First-principles data

According to PET-OMat-S (machine-learned potential), hcp elemental cadmium (space group P6₃/mmc, #194) (remark: doubtful: it relaxed to a cell whose proportions differ from the given one's by over 8%) has a softest optical mode frequency at q = 0 (negative if unstable) of 35.00 cm⁻¹. At the r²SCAN level, Co₂AlSi₂ (space group P3̄m1, #164) (+3% biaxial strain parallel to (0001)) shows a softest optical mode frequency at q = 0 (negative if unstable) of 195.0 cm⁻¹. At the GGA-PBEsol level, HfCuSi₂ (space group P4/nmm, #129) ((001) plane strained biaxially by +2.4%, remaining dimensions unchanged) shows a softest optical mode frequency at q = 0 (negative if unstable) of 100.7 cm⁻¹. At the GGA-PBEsol level, ScZrCu2 (space group P4mm) shows a softest optical mode frequency at q = 0 (negative if unstable) of 134.9 cm⁻¹. According to GGA-PBEsol, NbRuGe (space group P6̄m2, #187) has a softest optical mode frequency at q = 0 (negative if unstable) of 116.4 cm⁻¹. At the r²SCAN+rVV10 level, SnGeBi₂Te₅ (space group R3m, #160) (uniaxial strain ∥ [11̄00]: +2.4%) shows a softest optical mode frequency at q = 0 (negative if unstable) of 24.06 cm⁻¹. At the r²SCAN+D3(BJ) level, Ga₂Ge₂O₇ (space group C2/m, #12) shows a softest optical mode frequency at q = 0 (negative if unstable) of -74.62 cm⁻¹, a mean electronic dielectric constant ε∞ of 3.559 and an isotropically averaged refractive index n(λ → ∞) of 1.887. At the r²SCAN level, CsO₃Cl (space group R3m, #160) shows a softest optical mode frequency at q = 0 (negative if unstable) of 82.72 cm⁻¹. At the HSE level, ordered CdS₀.₂₅Se₀.₇₅ (space group Pm, #6) (+1.6% biaxial strain parallel to (001)) shows a softest optical mode frequency at q = 0 (negative if unstable) of 39.54 cm⁻¹. At the r²SCAN level, Nb5Ni (space group Cmmm) (+1% biaxial strain in the (001) plane) shows a softest optical mode frequency at q = 0 (negative if unstable) of 93.69 cm⁻¹. According to HSE, epsilon-dititanium nitride (space group P4₂/mnm, #136) (uniaxial strain ∥ [110]: -0.75%) has a softest optical mode frequency at q = 0 (negative if unstable) of 73.94 cm⁻¹. According to r²SCAN, TaW₃ (space group Immm, #71) (-1% biaxial strain parallel to (001)) has a softest optical mode frequency at q = 0 (negative if unstable) of 146.0 cm⁻¹. At the SevenNet-l3i5 (machine-learned potential) level, InGa2AlSb4 (space group P-42m) (-1% biaxial strain in the (001) plane) shows a softest optical mode frequency at q = 0 (negative if unstable) of 46.80 cm⁻¹. According to HSE, ordered Hf₀.₇₅Zr₀.₂₅O₂ (space group C2/m, #12) has a softest optical mode frequency at q = 0 (negative if unstable) of 87.45 cm⁻¹. According to PET-OMat-S (machine-learned potential), LaPd2SbAs (space group Cmcm) (on the lattice of LaMn2SbAs) (remark: doubtful: it relaxed to a cell whose proportions differ from the given one's by over 8%) has a softest optical mode frequency at q = 0 (negative if unstable) of 19.08 cm⁻¹. At the SevenNet-0 (machine-learned potential) level, Nb₃CrC₄ (space group Pm3̄m, #221) shows a softest optical mode frequency at q = 0 (negative if unstable) of 84.61 cm⁻¹. According to r²SCAN, L10 MnPd (space group P4/mmm, #123) (remark: not the ground state) has a softest optical mode frequency at q = 0 (negative if unstable) of 195.8 cm⁻¹. According to r²SCAN, Ga₃Al₂N₂P₃ (space group R3m, #160) (remark: doubtful: differences from other cells or methods may come from unequal k-meshes, smearings or other settings) has a softest optical mode frequency at q = 0 (negative if unstable) of 60.88 cm⁻¹. At the optB88-vdW level, ZrAgZn₂ (space group Fm3̄m, #225) shows a softest optical mode frequency at q = 0 (negative if unstable) of 138.0 cm⁻¹. According to GGA-PBEsol, A15 Ta3Au (space group Pm-3n) (+1% uniaxial strain along [001]) has a softest optical mode frequency at q = 0 (negative if unstable) of 70.77 cm⁻¹. At the GGA-PBEsol level, HfV2C2 (space group Immm) shows a softest optical mode frequency at q = 0 (negative if unstable) of 157.6 cm⁻¹. At the HSE level, CdSnSiO₅ (space group C2/c, #15) (external pressure of 16 GPa) shows a softest optical mode frequency at q = 0 (negative if unstable) of 19.64 cm⁻¹. According to HSE, ZrSiGe₂O₈ (space group Immm, #71) (external pressure of 5 GPa) has a softest optical mode frequency at q = 0 (negative if unstable) of -166.7 cm⁻¹. At the GGA-PBEsol level, Al2AsSb (space group I-42d) shows a softest optical mode frequency at q = 0 (negative if unstable) of 72.50 cm⁻¹.